| formula | symmetry | case | theory | remark | result |
|---|---|---|---|---|---|
| erbium-doped ZrO2 in the polar Pca2_1 phase, Er on 6.25% of cation sites with compensating V_O on 1.56% of O sites | - | no applied stress, random alloy modelled by one Zr30Er2O63 SQS, single-domain, axis convention: 1 the longest axis, 3 parallel to P on the fluorite-referenced branch | HSE06 | not checked against measurements | piezoelectric constant d33 -1.3 pm/V; piezoelectric constant d31 -3.2 pm/V; piezoelectric constant d32 -2.7 pm/V; piezoelectric constant d15 -3.5 pm/V; piezoelectric constant d24 7.6 pm/V; piezoelectric constant d33,f of a clamped film (along c) -3.08 pm/V |
| isolated neutral Cr–Cu diatomic system | - | different orbitals for different spins, lowest state found | scalar-relativistic MP2 | less sure, as one determinant describes the pair poorly; unlike r2SCAN's | net number of unpaired spins (1 Å apart) 1 |
| TaAl3 (tantalum trialuminide) | #139 | D022 structure, in tension along [110], other stresses relaxed | r2SCAN | - | shortest Ta-Al distance (among the unstrained crystal's neighbours, at the highest stress) 2.68 Å; longest Ta-Al distance (among the unstrained crystal's neighbours, at the highest stress) 3.18 Å; shortest Al-Al distance (among the unstrained crystal's neighbours, at the highest stress) 2.68 Å; longest Al-Al distance (among the unstrained crystal's neighbours, at the highest stress) 3.18 Å |
| breakdown of Al(CH3)Br2 already adsorbed on molybdenum (321) into AlBr2* and CH3* | - | - | rev-vdW-DF2 | this method missed its lab check; only an estimate, as no saddle converged; a reactant or product has no intact minimum | energy of the transition state relative to the gas-phase reactant -1.88 eV |
| reaction Ni(dmap)2* + H* → Ni(dmap)* + Hdmap* on Si-terminated NiSi2(111) | - | Hdmap: 1-dimethylamino-2-propanol, dmap: 1-dimethylamino-2-propoxide | harmonic transition-state theory on rev-vdW-DF2 | this method missed its lab check on barriers; the path may rise further; only an estimate, as no saddle converged | log10 of the forward rate constant in s⁻¹ (200 °C, per site at unit coverages) -1.4; log10 of the forward rate constant in s⁻¹ (300 °C, per site at unit coverages) 1.0; log10 of the forward rate constant in s⁻¹ (400 °C, per site at unit coverages) 2.7; log10 of the backward rate constant in s⁻¹ (300 °C, per site at unit coverages) -19.8 |
| amorphous In-Ga-Zn-O (In:Ga:Zn = 1:2:1) | - | Ga atom (bonded to 4 O; 2.69 Å from the defect) at interstitial H (charge -1; as a hydroxyl; nearest metals Zn at 2.4 Å, Ga at 2.5 Å, Zn at 2.6 Å, Ga at 2.7 Å and Zn at 2.7 Å) | HSE06 on r2SCAN geometries | such values missed their lab check; a learned potential made the glass; it may ionize in a larger cell; metals trap two of the electrons, and in HSE06 such forms are almost never as stable as charge +1 | quadrupole coupling C_Q of ⁷¹Ga -15.4 MHz |
| wurtzite-phase Al0.75Sc0.25N in which phosphorus occupies 4.17% of the anion positions | - | fully relaxed, single Al36Sc12P2N46 SQS | r2SCAN+rVV10 | this method missed its lab check | optical permittivity perpendicular to c 5.03; optical permittivity along c 5.29 |
| tetragonal P42/nmc Hf0.5Zr0.5O2 with Ge substituting 6.25% of the cations | - | fully relaxed, single Hf15Zr15Ge2O64 SQS | HSE06 | the same calculation in r2SCAN+rVV10 missed its lab check; the tetragonal cell is distorted, and is tetragonal only on average; the cell is held, and may deform if free; functionals disagree widely | mean static permittivity (at fixed strain) 67.3; lowest principal static permittivity (at fixed strain) 19.0; middle principal static permittivity (at fixed strain) 53.0; highest principal static permittivity (at fixed strain) 129.8 |
| amorphous In2O3 | - | O atom (bonded to 4 In at 2.10 to 2.37 Å), quenched sample no. 3, free of defects | r2SCAN | such values missed their lab check; a learned potential made the glass | quadrupole coupling C_Q of ¹⁷O -2.97 MHz; field-gradient asymmetry η 0.73 |
| PO(OMe)3 adsorbed on hydroxylated α-Al2O3(0001), with 15.3 bridging OH per nm² | - | molecular adsorbate, areal density 0.73 nm⁻² | HSE06-D3//r2SCAN+rVV10 | not checked against measurements | adsorption energy (negative if bound) -0.90 eV |
| a single Al adatom on graphene | - | - | r2SCAN+rVV10 | - | distance to the nearest C atom (at the easiest hop's saddle) 2.30 Å; height above the clean surface's outermost atom (at the easiest hop's saddle) 2.16 Å; Bader charge (at the easiest hop's saddle) 0.83 e; magnitude of its Hirshfeld spin moment (at the easiest hop's saddle) 0.00 μB |
| organosilicate glass (SiCOH) with CH2 as a quarter of its bridges (modelled as Si32C16O48H32) | - | one He atom, at one cell's lowest site, centred 2.93 Å from the nearest atom of the undisturbed glass, closest contact He to H 2.93 Å | r2SCAN+rVV10 | not checked against measurements; the glass is a bond-switching model | solution energy (from the free gas, negative if bound) -0.04 eV; zero-point correction to the solution energy 0.01 eV |